amorphous Al2O3 with 7.2×10¹⁴ OH/cm², reaction iPrOH → OiPr* + H* (by O-H scission; iPrOH = isopropanol), 1.11 nm² slab cell, gas phase at 10 Pa; transition-state theory on ωB97M-V//r2SCAN+rVV10 (remark: r2SCAN+rVV10 missed its lab check on sticking probabilities; one patch of a glass that a learned potential made; the product can fall back, so it assumes a further step that takes 1 s; the product is barely a minimum; the slab has a lower form; with estimated vibrations); log10 of the net rate per site in s⁻¹, ignoring competing reactions (150 °C): -7.6; log10 of the net rate per site in s⁻¹, ignoring competing reactions (250 °C): -8.1; log10 of the net rate per site in s⁻¹, ignoring competing reactions (350 °C): -9.0; log10 of the net rate per site in s⁻¹, ignoring competing reactions (450 °C): -9.7
propane adsorbed on α-cristobalite SiO2(101) with 4.9 single silanols per nm², undissociated, 0.61 molecules/nm²; r2SCAN+rVV10; shortest nonbonded distance from adsorbate H to surface O: 2.72 Å
InGaZnO4 in the amorphous state, O atom (neighbours Ga at 1.89 Å (which has 4 O), Ga at 1.92 Å (4 O), In at 2.20 Å (5 O), Zn at 2.20 Å (5 O); 2.54 Å from the defect) at an O vacancy (charge +2; the missing O was bonded to 3 In and 1 Ga; nearest metals Ga at 2.2 Å, In at 2.2 Å, In at 2.3 Å, In at 2.6 Å and Ga at 3.4 Å); HSE06 on r2SCAN geometries (remark: such values missed their lab check; a learned potential made the glass); quadrupole coupling C_Q of ¹⁷O: 1.98 MHz; field-gradient asymmetry η: 0.55
clean Si(001)-2x1, reaction AsH3(g) → AsH2* + H* (dissociative adsorption) at neighbouring atoms of two dimers in one row (bare Ge and bare Ge), in-plane supercell area 2.36 nm²; transition-state theory on rev-vdW-DF2//r2SCAN+rVV10 (remark: r2SCAN+rVV10 missed its lab check on barriers; a state with two lone dangling bonds may have a lower, spin-polarized form); log10 of the rate constant of crossing the barrier in s⁻¹ (from the adsorbed state, 800 °C): 10.5; log10 of the rate constant of crossing the barrier in s⁻¹ (from the adsorbed state, 1000 °C): 10.8
Al(CH3)I* dissociation into AlI* and CH3* on Mo(111); RPBE//rev-vdW-DF2 (remark: this method puts whole depositions too far uphill); reaction energy (each species adsorbed separately): -0.02 eV
free pair of neutral chlorine and titanium atoms, state: lowest found, energy reference: free atoms; scalar-relativistic CCSD(T) (remark: not checked against measurements); interaction energy (0.5 Å apart): 822.8 eV; interaction energy (0.6 Å apart): 494.1 eV; interaction energy (0.7 Å apart): 311.9 eV; interaction energy (0.8 Å apart): 191.7 eV; interaction energy (0.9 Å apart): 117.0 eV; interaction energy (1 Å apart): 74.40 eV
Ni2SbTe2 (P63/mmc), r²SCAN geometry; r²SCAN (remark: without dispersion, so weakly bound layers or chains may lie too far apart); ballistic conductance per area (across the (0001) plane): 0.198 ×10¹⁵ S/m²; ballistic conductance per area (across the (10-10) plane): 0.424 ×10¹⁵ S/m²; ballistic conductance per area (across the (11-20) plane): 0.421 ×10¹⁵ S/m²; ballistic conductance per area (across the (10-11) plane): 0.418 ×10¹⁵ S/m²
gas-phase reaction GaCl2(NHtBu) → GaCl2(NH2) + Me2C=CH2; ωB97M(2)//PBE0-D3(BJ) (remark: not checked against measurements); activation enthalpy at 298 K (one step): 294.0 kJ/mol
bare Ru(0001) slab, reaction Ru(tmm)(CO)3 → C7H5O3Ru* + H* (by C-H scission; Ru(tmm)(CO)3 = tricarbonyl(trimethylenemethane)ruthenium) at a full inhibitor layer of acetylacetone (enol) (bound by Hacac → C5H7O2* + ½ H2; 2.5 per nm²), 1.57 nm² slab cell, gas phase at 10 Pa; transition-state theory on rev-vdW-DF2//r2SCAN+rVV10 (remark: not checked against measurements; with estimated vibrations); log10 of the rate constant of the reaction from the adsorbed state in s⁻¹ (250 °C): -4.4
a free-standing (001) film of 6 cation layers cut from polar orthorhombic (Pca21) HfO2, polar axis c, with 1 × (O²⁻ added on the positive face and O²⁻ taken off on the negative face) per 26 Å² cell, faces named by its polarization as cut; PBEsol on r2SCAN+rVV10 geometries (remark: not checked against measurements; the film left that phase as it relaxed, and what it became depends on the search; rough, as the bare film leaves this phase); energy change from the bare film (per pair of charges put on the faces, negative if favorable): 0.000 eV
amorphous Ga2O3, Ga atom (with a share of the trapped electrons; neighbours O at 1.86, 1.93 and 2.11 Å; H at 2.04 Å; nearest metal Ga at 2.44 Å; 1.5 Å from the defect) at an O vacancy holding one H (charge -1; as H on metal; the missing O was bonded to 3 Ga; nearest metals Ga at 1.5 Å, Ga at 1.7 Å, Ga at 2.2 Å, Ga at 2.9 Å and Ga at 3.4 Å); HSE06 ΔSCF on r2SCAN geometries (remark: not checked against measurements; a learned potential made the glass; metals trap two of the electrons, and in HSE06 such forms are almost never as stable as charge +1; includes a lasting rearrangement of the glass; without the cell's charged background, about 0.2 eV higher per unit of positive charge); core-level Ga 2p binding-energy shift (relative to its element's mean in the defect-free film): -0.40 eV
substitutional Al_Ti in the a-HfO2-based stack between TiN(111) electrodes, O excess 5.2 nm⁻², site in the electrode's interface layer (interface 1), CN(N) = 3, CN(O) = 3, 8.6×10¹³ cm⁻²; PBEsol (remark: one site in one model; the oxide holds a little charge at the Fermi level; only its sign was checked against measurements); shift of the electron barrier (positive if the effective work function rises): -0.02 eV
Si(100) 2×1 with both atoms of every dimer bearing one H, etch step H(g) → H (on its neighbour Si), with none of the surface's bonds parted (the first reaction of H• near the Si-Si back bond of (*Si)2SiH2; once the site has reacted with 1 H2), 1.18 nm² slab cell; RPBE//r2SCAN+rVV10 (remark: not checked against measurements); reaction energy (from the separated reactants to the product): -0.68 eV
elementary step H2O* + O* → 2OH* on TiN(100) with mixed N/Ti termination; rev-vdW-DF2 (remark: not checked against measurements); reaction energy (each species adsorbed separately): -0.63 eV
surface reaction CH3C(CH3)O(ads) → CH3CCH3(ads) + O(ads) on C49-TiSi2(021) with Si termination (lattice parameters a < c < b); r2SCAN+rVV10//rev-vdW-DF2 (remark: the same calculation in rev-vdW-DF2 missed its lab check; the surface itself rearranges); activation barrier from the adsorbed reactant: 0.52 eV
Si2N2O (Cmc21), Sb on Si's site, charge 0, spin 1/2, about C1 symmetry, nucleus: Si with 1 O at 1.63 Å and 3 N at 1.69 to 1.72 Å, 3.07 Å from the atom with the most spin; HSE06; net spin on the atom (in its Voronoi cell): 0.005 electrons; net s spin on the atom (in its PAW sphere): -0.001 electrons; net d spin on the atom (in its PAW sphere): 0.003 electrons